First-principles data

r2SCAN gives CuMg<sub>30</sub>AlO<sub>32</sub> (space group P4/mmm) an effective hole mass along the crystallographic c axis of 48 m_e. r2SCAN+rVV10 gives (C<sub>10</sub>H<sub>10</sub>N<sub>2</sub>I)(PF<sub>6</sub>) (space group C2/m) a hole effective mass along the a axis of 0.73 m_e and a m<sub>h</sub>* (∥ b) of 3.1 m_e.